[r²SCAN] GaCo2Ir(110) surface (F-43m), slab thickness = 4.1 Å: net magnetic moment μ = 1.09 μB/atom
[mBEEF] Cd4Al2Fe (C2/m): net magnetic moment μ = 0.26 μB/atom
[r²SCAN] InPd2Er (Fm-3m): net magnetic moment μ = 0.76 μB/atom
[GGA-PBEsol] Al4CoIr5(110) surface (P4/mmm), slab thickness = 4.2 Å: net magnetic moment μ = 0.23 μB/atom
[r²SCAN] silver iron oxide (C2/c): net magnetic moment μ = 1.24 μB/atom
[LAK] BaRuO4 (I41/a) (remark: not the ground state): net magnetic moment μ = 0.33 μB/atom
[r²SCAN] Co2Ir(11-20) surface (P-6m2), slab thickness = 7.8 Å (remark: not the ground state): net magnetic moment μ = 1.51 μB/atom
[GGA-PBEsol] MnCuSrSe3(110) surface (Cmcm), slab thickness = 11.2 Å: net magnetic moment μ = 0.67 μB/atom
[N12-SX] CrCs2F6(110) surface (Fm-3m), slab thickness = 12.6 Å: net magnetic moment μ = 0.22 μB/atom
[BEEF-vdW] Co2Pt6Ni (Fmmm), (010) surface, 16.8 Å film: net magnetic moment μ = 0.79 μB/atom
[DFT-LDA] Fe2Ir5Ni2 (C2/m), (110) surface, 10.6 Å film (remark: not the ground state): net magnetic moment μ = 0.63 μB/atom
[GGA-PBEsol] Rh3Mn2Sb(10-10) surface (P-3m1), slab thickness = 3.8 Å: net magnetic moment μ = 1.50 μB/atom
[GGA-PBEsol] InPd4Gd (F-43m): net magnetic moment μ = 1.17 μB/atom
[TASK] AlCr(110) surface (Imma), slab thickness = 11.0 Å (remark: doubtful): net magnetic moment μ = 0.59 μB/atom
[vdW-DF-cx] Mn2ClI5 (Amm2): net magnetic moment μ = 1.00 μB/atom
[vdW-DF2] CrMnAl2 (P4mm), (110) surface, 4.1 Å film: net magnetic moment μ = 0.18 μB/atom
[r²SCAN] Cr2Pt6B (Fm-3m), (111) surface, 18.4 Å film: net magnetic moment μ = 0.80 μB/atom
[v2-sregTM] FePtCu2 (P4mm), (110) surface, 9.5 Å film: net magnetic moment μ = 0.81 μB/atom
[DFT-LDA] CoFe3Mn (Imm2): net magnetic moment μ = 0.01 μB/atom
[GGA-PBEsol] CuGdGe(11-20) surface (P63/mmc), slab thickness = 8.4 Å: net magnetic moment μ = 2.35 μB/atom
[GGA-PBEsol] RhTiCoSe4(010) surface (Cm), slab thickness = 3.5 Å: net magnetic moment μ = 0.00 μB/atom
[r²SCAN] AgPt4, slab model of the (101) surface, t_film ≈ 10 Å, surface ∥ parent {531}_cubic, outermost Pt → Rh (remark: doubtful): net magnetic moment μ = 0.37 μB/atom
[GGA-PBEsol] KCoCl3, (10-10) film, about 12 Å thick (on the ordered crystal's own axes), with Cs for the outermost K: net magnetic moment μ = 0.60 μB/atom
[HSE] Nb2CoNi3 (P63/mmc), (10-10) surface, 8.2 Å film: net magnetic moment μ = 0.78 μB/atom